DFT results

Within GGA-PBEsol, the band of the antisymmetric Si-Cl stretch of Cl bonded to Si (one mode per cell) at the reacting site after the step SiHCl3(g) → SiHCl2* + Cl* (at two bonded surface atoms (bare Si and bare Si)) on otherwise H-terminated Si(110) (slab model with a cell area of 1.3 nm²) (remark: not checked against measurements; the product may have lower forms; rough, from few k-points) is found to have an infrared intensity (per cell, summed over both in-plane directions) of 130 km/mol.

Within GGA-PBEsol, the band of the Si-O stretch of OH bonded to Si (mixed with the bend of OH bonded to Si; the higher in wavenumber of 2 such; one mode per cell) at the reacting site before the step O-SiHCl2* + H2O → O-SiHCl(OH)* + HCl (earlier: SiHCl3 binds at O-H and loses Cl as HCl) on SiO$_2$ (amorphous, surface OH: 4.1 nm⁻²) (slab model with a cell area of 1.5 nm²) (remark: not checked against measurements; one small patch, and a learned potential made the glass; rough, from few k-points) is found to have an infrared intensity (per cell, summed over both in-plane directions) of 32 km/mol.